First-principles data

Crystal  Space group  Theory  Basal-plane ρe-ph at 300 K [μΩ cm]  c-axis electron-phonon resistivity at 300 K [μΩ cm]  Total EPC strength λ  Electron mean free path at 300 K [nm]
PtNiAl₂  P4/mmm, tetragonal  GGA-PBEsol  11.78  14.37  0.676  11.28